## NaGaS2 (P-3m1)
PBEsol results
hole mass (harmonic mean over directions): 0.560 m_e
shear modulus (Hill average): 31.31 GPa
Young's modulus (Hill average): 79.86 GPa
elastic constant C11: 122.8 GPa
elastic constant C12: 47.61 GPa

## GeN3Cl (P21/m)
WC results
remark: doubtful
hole mass (harmonic mean over directions): 1.147 m_e

## LiSr$_{2}$PO (P4/mmm)
SCAN results
hole mass (harmonic mean over directions): 0.218 m_e

## NaLiTiF$_{6}$ (P312)
mBEEF results
remark: doubtful
hole mass (harmonic mean over directions): 3.983 m_e

## Sr$_{3}$Ca$_{3}$PbS$_{8}$ (R$\bar{3}$m)
rev-vdW-DF2 results
remark: doubtful: the gap is so narrow that the bands may be inverted
hole mass (harmonic mean over directions): 0.380 m_e

## Cd$_{3}$Al$_{2}$GaSb$_{3}$Te$_{3}$ (Cm)
PBEsol results
hole mass (harmonic mean over directions): 0.116 m_e
shear modulus (Hill average): 21.14 GPa
Young's modulus (Hill average): 55.08 GPa
highest zone-centre vibration of the computed cell: 296.3 cm⁻¹
energy of mixing from CdAlSbTe and CdGaSbTe in the R3m structure: 0.966 meV/atom
Poisson's ratio (Hill average): 0.303

## AlGeO$_{3}$ (P$\bar{3}$1m)
BLYP results
hole mass (harmonic mean over directions): 0.675 m_e

## In$_{2}$Al$_{3}$As$_{2}$Sb$_{3}$ (Imm2)
LDA results
hole mass (harmonic mean over directions): 0.087 m_e

## GaAlB$_{2}$N$_{4}$ (Cm)
TASK results
hole mass (harmonic mean over directions): 0.629 m_e

## Mg$_{3}$GeS$_{4}$ (I$\bar{4}$2m)
r²SCAN+rVV10 results
hole mass (harmonic mean over directions): 0.884 m_e

## Rb2PdF3Br (Amm2)
PBEsol results
remark: doubtful
hole mass (harmonic mean over directions): 2.456 m_e

## Sr$_{3}$Ca$_{2}$Bi$_{2}$O$_{2}$ (P$\bar{4}$m2)
r2SCAN results
hole mass (harmonic mean over directions): 0.217 m_e
highest zone-centre vibration of the computed cell: 404.5 cm⁻¹

## CaHgCl$_{2}$ (R$\bar{3}$m)
LDA results
remark: doubtful: it relaxed to a cell whose proportions differ from the given one's by over 8%
hole mass (harmonic mean over directions): 1.437 m_e
shear modulus (Hill average): 7.59 GPa
Young's modulus (Hill average): 19.89 GPa
elastic constant C11: 35.16 GPa
elastic constant C12: 10.18 GPa

## Na2HPS4 (Cm)
optPBE-vdW results
hole mass (harmonic mean over directions): 1.487 m_e
highest zone-centre vibration of the computed cell: 2416 cm⁻¹

## BiPS$_{2}$I$_{2}$ (Pm)
r²SCAN+D3(BJ) results
remark: doubtful
hole mass (harmonic mean over directions): 0.824 m_e

## Sr$_{2}$SiO$_{4}$ (I4/mmm)
rMS-RPBEl results
hole mass (harmonic mean over directions): 1.216 m_e